freestanding anatase-phase (I41/amd) TiO2 nanosheet with (101) faces and 6 cation layers, 2×1 surface cell, unpassivated surfaces, 2 Nd_Ti and 1 V_O per 39 Å² supercell, dopants in the central layers of the slab by one-shot HSE06 on r2SCAN+rVV10 orbitals and geometries (remark: not checked against measurements) => solution energy (taking up hexagonal Nd2O3 and giving off rutile TiO2) 0.768 eV per Nd
free-standing (001) slab of monoclinic (P21/c) Hf0.5Zr0.5O2 with 6 cation layers, Hf and Zr planes in alternation, 2×1 cell, bare slab, 2 Nd substituted for Hf and 1 O vacancy per 53 Å² cell, dopants in the surface cation layer of the pre-doping lower-vacuum-level face by r2SCAN on r2SCAN+rVV10 geometries (remark: not checked against measurements; includes a lasting rearrangement of the host) => solution energy of Nd taking up hexagonal Nd2O3 and giving off monoclinic HfO2 -0.490 eV per Nd, doping-induced change in the work function difference between faces (initially higher vacuum-level face minus initially lower) 1.44 eV
a free-standing (-111) film of 6 cation layers cut from monoclinic (P21/c) ZrO2, bare, doped with 2 Nd for Zr and 1 O vacancy per 44 Å² cell, dopants in the middle layers by r2SCAN+rVV10 (remark: not checked against measurements) => solution energy of Nd taking up hexagonal Nd2O3 and giving off monoclinic ZrO2 0.773 eV per Nd, magnitude of the doping-induced change in the vacuum-level step 0.28 eV